r2SCAN on r2SCAN+rVV10 geometries gives a surface Ru atom (bonded to 9 Ru, and to F of the adsorbate; 1.2 Å below the adsorbate-free surface's top heavy atom) beside intact adsorbed HF on Ru(0001), with a quarter layer of O in hcp hollows (2×2) (coverage 0.99 per nm²) a ground-state QTAIM charge of Ru of 0.11 e and a Bader charge on core-ionised Ru, counting the hole's positive charge of -0.18 e.